First-principles data

In₃AlP₃As [Pmm2]
functional: r2SCAN
lattice parameter a: 4.126 Å
b: 8.274 Å
c-axis length: 5.838 Å

Ca2GeAs2 [Cmc21]
functional: PBEsol
lattice parameter a: 3.946 Å
b: 19.16 Å
c-axis length: 6.272 Å
density ρ: 4.238 g/cm3
average nearest-neighbour interatomic distance: 2.685 Å
average distance from Ca to its 6 nearest neighbors: 3.039 Å

MgZn₃S₃Te [Pm], lithium substituting for zinc (Li_Zn) (site 3 of 3), x_Li = 4.17%
functional: r2SCAN
lattice parameter a: 6.574 Å
b: 3.932 Å
c-axis length: 6.943 Å
average distance from the dopant site to its 4 nearest neighbors: 2.490 Å
relative change in volume per atom: -0.305 %

Cr4VTe8 [P-3m1]
functional: PBEsol
lattice parameter a: 7.749 Å
c-axis length: 5.900 Å

Sr₂Ag₂SeTeF₂ [P4mm]
functional: r2SCAN
lattice parameter a: 4.246 Å
c-axis length: 9.515 Å

ScFe₃ [R-3m]
functional: PBEsol
lattice parameter a: 4.783 Å
c-axis length: 23.44 Å

HfTi₃C₃N [R3m], zirconium substituting for hafnium (Zr_Hf), site fraction 1/4
functional: r2SCAN
lattice parameter a: 3.117 Å
c-axis length: 30.32 Å
average distance from the dopant site to its 6 nearest neighbors: 2.252 Å
relative change in volume per atom: 0.321 %

CdZnTe₂ [C2]
functional: r2SCAN
lattice parameter a: 6.323 Å
b: 19.07 Å
c-axis length: 6.326 Å

V₂MoCo [Fm-3m], niobium substituting for vanadium (Nb_V), site fraction 1/16
functional: PBEsol
lattice parameter a: 5.908 Å
average distance from the dopant site to its 8 nearest neighbors: 2.602 Å
relative change in volume per atom: 1.288 %

L10 NiFe [P4/mmm], Au substituting for Ni, 1 in 16
functional: r2SCAN
lattice parameter a: 2.526 Å
c-axis length: 3.573 Å
average distance from the dopant site to its 12 nearest neighbors: 2.596 Å
relative change in volume per atom: 2.149 %

K₃WO₃F₃ [R3], chlorine substituting for oxygen (Cl_O), site fraction 1/9
functional: HSE06
lattice parameter a: 6.283 Å
c-axis length: 15.82 Å
⟨dNN⟩ at the dopant site: 2.454 Å
relative change in volume per atom: 3.884 %

UWC₂ [Pnma], rhenium substituting for tungsten (Re_W), x_Re = 12.5%
functional: r2SCAN
lattice parameter a: 5.624 Å
b: 3.212 Å
c-axis length: 11.03 Å
average distance from the dopant site to its 5 nearest neighbors: 2.151 Å
relative change in volume per atom: -0.379 %